DFT results

r²SCAN+rVV10 gives a top Co atom (originally bonded to 5 Cl) carrying 2 OCH3 (the surface has 2 Cl fewer) on (101̄4) CoCl₂ (1.49 nm² surface cell) a Bader charge of the Co atom of 1.27 e, a total Bader charge of the ligands of -1.22 e, an outward displacement of the Co atom of -0.08 Å, a shortest Co-surface bond distance, d_min of 2.35 Å and a number of bonds anchoring the cobalt atom to the surface that remain of 3.
r²SCAN+rVV10 predicts that interstitial Co in 2H-WS2 in P63/mmc has a Q_Bader(Co), q = +1 of 0.69 e, a Q_Bader(Co), q = 0 of 0.49 e and a Q_Bader(Co), q = -1 of 0.37 e.